Compound  Space group  Functional  Mean interband ε″ (800–2500 nm)
Hf2PtAs  P21/m  r²SCAN  28
Ca5AuSi2  I4/mcm  r²SCAN  19
Zr6CON  P42nm  r²SCAN  26
Ru2HfGa  P4/mmm  r²SCAN  10
ScPtGa4  Cmcm  r²SCAN  41
Sc6AsP5  C2/m  r²SCAN  7.8
Pd3Te2  R32  r²SCAN  37
Hf3Ni2PtZn3  P-62m  r²SCAN  35
La3IrIn5  P-62m  r²SCAN  27
BaLa3Te4  Cmmm  r2SCAN+rVV10  2.7
LaBi2O4Te  P4/mmm  r²SCAN  1.7
Sc6CrSb2  P-62m  r²SCAN  25